Calculations on the bond-breaking step N<sub>2</sub>O* → N<sub>2</sub>* + oxygen adatom on molybdenum (110) with a preadsorbed N(CH<sub>3</sub>)<sub>2</sub> density of 4.5 nm⁻² (1.12 nm² surface supercell) with harmonic transition-state theory on optB88-vdW//rev-vdW-DF2 (remark: the same calculation in rev-vdW-DF2 missed its lab check on clean surfaces' barriers; the barrier may be far too high, as the path may not begin at the reactant's lowest pose; the barrier may be far too high, as the top wasn't joined to the reactant; any barrier to entering the layer is left out; no saddle, as the path falls straight to the products) yield a log10 of the reaction probability per collision from the gas (300 °C, if the layer doesn't block it) of 0.0. Calculations on the reaction Ir(CH2CHCH2)3* → Ir(CH2CHCH2)2* + CH2CHCH2* on Ir(211) precovered with 5.5 H per nm² (1.82 nm² cell) with harmonic transition-state theory on RPBE//rev-vdW-DF2 (remark: any barrier to entering the layer is left out; may be too fast, as any rise to the separated fragments isn't counted) yield a log10 of the reaction probability per collision from the gas (300 °C, if the layer doesn't block it) of -1.9. Calculations on the reaction Ru(cymene)(tmm)* → Ru(tmm)* + cymene* on Ru(0001) precovered with 5.0 H per nm² (1.59 nm² cell, cymene: p-cymene, tmm: trimethylenemethane) with harmonic transition-state theory on optB88-vdW//rev-vdW-DF2 (remark: the same calculation in rev-vdW-DF2 missed its lab check on clean surfaces' barriers; the search may have missed a lower arrangement of the layer; any barrier to entering the layer is left out; the saddle is mainly another motion than the bond's breaking; may be too fast, as any rise to the separated fragments isn't counted) yield a log10 of the reaction probability per collision from the gas (300 °C, if the layer doesn't block it) of -0.1. With harmonic transition-state theory on rev-vdW-DF2, we obtain for the reaction chd* → cyclo[CH2CHCHCHCHCH]* + H* on Rh(111) precovered with 6.0 Cl per nm² (1.01 nm² cell, chd: 1,3-cyclohexadiene) (remark: this method missed its lab check on clean surfaces' barriers; the layer rearranges into a higher form than its reference, and a lower one may exist; any barrier to entering the layer is left out; may be too fast, as any rise to the separated fragments isn't counted) a log10 of the reaction probability per collision from the gas (300 °C, if the layer doesn't block it) of 0.0.